compound	functional	remark	result
tetragonal HfO2(100) with a cubic YB6(110) overlayer	r2SCAN+rVV10 with HSE06 band edges	this method failed a lab check: a barrier's change between two metals on one substrate	barrier height Φ_Bn 2.31 eV; barrier height Φ_Bp 3.99 eV
F-43m AlP(100) on P-4m2 AlInAs2(001) [zincblende (100)]	r2SCAN+rVV10 with HSE06 band edges	-	VBO (AlP − AlInAs2) -0.43 eV; CBO (AlP − AlInAs2) 0.43 eV
Si(110)–PdSi interface, with interfacial As	r2SCAN	-	interface energy per unit area 0.83 J/m^2
orthorhombic ScAlN2(100) [wurtzite (11-20)] grown on orthorhombic Sr3As4(010)	r2SCAN+rVV10	-	separation work 0.94 J/m^2; minimum distance across the interface d_min 2.47 Å; interface dipole 0.81 eV
Cd(0001)/MoSi2(110) interface	r2SCAN+rVV10	-	ideal work of separation (W_sep) 1.37 J/m^2; adhesion energy W_ad (capped at twice the metal's surface energy) 0.92 J/m^2; Young contact angle θ_Y 0 °; vertical distance across the interface 2.64 Å
P63/mmc WSe2(0001) on Pm-3m KMgH3(100)	r2SCAN+rVV10 with HSE06 band edges	-	VBO (WSe2 − KMgH3) -0.29 eV; CBO (WSe2 − KMgH3) -2.49 eV
AlSb(110)–Mo3P interface	r2SCAN	-	interface energy per unit area 1.23 J/m^2
crystalline MoZrC2 on amorphous HfO2	r2SCAN	a learned potential made the glass; this method failed its lab check	WF_eff 4.261 eV
β-Ga2O3–β-Al0.5In0.25Ga1.25O3 heterointerface on a (001) β-Ga2O3 substrate	a dielectric-dependent hybrid + spin-orbit coupling	-	CBO (β-Al0.5In0.25Ga1.25O3 − β-Ga2O3) 0.185 eV; computed E_g(β-Ga2O3) 5.041 eV; computed E_g(β-Al0.5In0.25Ga1.25O3) 5.159 eV
3C-SiC(110)–Cr3Si interface	r2SCAN	-	interface energy per unit area 2.99 J/m^2
Pm-3m LuPd(110) on Ama2 Sr2GeSe4(010)	r2SCAN+rVV10	this method failed a lab check: work of separation	separation work 1.61 J/m^2
hexagonal SrAg5(0001) grown on trigonal La2O3(0001)	r2SCAN+rVV10	this method failed a lab check: work of separation	separation work 0.75 J/m^2
Si(001)–LuB2 interface	r2SCAN with HSE06 band edges	this method failed its lab check	barrier height Φ_Bn 0.43 eV; barrier height Φ_Bp 0.69 eV
Immm LiC(101) on R-3m YOF(0001)	r2SCAN+rVV10	-	separation work 0.44 J/m^2; minimum distance across the interface d_min 1.89 Å; interface dipole 0.01 eV
P4/mmm TiAl(110) on F-43m GaAs(100)	r2SCAN+rVV10	-	minimum distance across the interface d_min 2.53 Å; interface dipole -1.60 eV
P63/mmc Ti(10-10) on R-3m RbLaSe2(10-14)	r2SCAN+rVV10	this method failed a lab check: work of separation	separation work 1.62 J/m^2
amorphous GexZr1−xO2 (x = 0.7)/1L WS2 gate stack	r2SCAN with hybrid band edges	a learned potential made the glass; this method failed its lab check	ΔE_c (Ge0.7Zr0.3O2 minus WS2) 0.662 eV; ΔE_v (barrier for holes from WS2 into Ge0.7Zr0.3O2) 3.59 eV
P63/mmc BN(0001) on F-43m NbFeSb(110)	r2SCAN+rVV10 with HSE06 band edges	-	VBO (BN − NbFeSb) -2.43 eV; CBO (BN − NbFeSb) 1.83 eV
monoclinic HfSe3(001) with a cubic RuAl(110) overlayer	r2SCAN+rVV10 with HSE06 band edges	this method failed a lab check: a barrier's change between two metals on one substrate	barrier height Φ_Bn 0.03 eV; barrier height Φ_Bp 0.80 eV
NbGe2 on ZnS(001)	r2SCAN	-	interface energy per unit area 1.04 J/m^2
hexagonal MnAs(10-10) grown on monoclinic SrNb2O6(010)	r2SCAN+rVV10	this method failed a lab check: work of separation	separation work 0.55 J/m^2
Ge–CdxMg1−xS (x = 0.1875) heterointerface on a (110) Ge substrate	HSE06 + spin-orbit coupling	this method failed a lab check: barrier for electrons	CBO (Cd0.1875Mg0.8125S − Ge) 0.309 eV
cubic Lu2Ti2O7(100) on top of monoclinic ScNbO4(010)	r2SCAN+rVV10 with HSE06 band edges	-	VBO (Lu2Ti2O7 − ScNbO4) -0.73 eV; CBO (Lu2Ti2O7 − ScNbO4) -1.59 eV
P63/mmc CuS(0001) on Pm-3m LaPd3(111)	r2SCAN+rVV10	-	separation work 2.02 J/m^2; minimum distance across the interface d_min 2.56 Å; Φ(CuS) − Φ(LaPd3) 2.08 eV